Calculated properties

A slab model of the (001) surface of Ru₆V₅Mg (film thickness ~13 Å, {110}-oriented with respect to the parent cubic axes) was studied in rev-vdW-DF2, where its theoretical energy gap equals 0.00 eV.

tetragonal Hf₃Si₂ [P4/mbm, No. 127] was studied in GGA-PBEsol, where its ΔHf equals -0.87 eV atom⁻¹.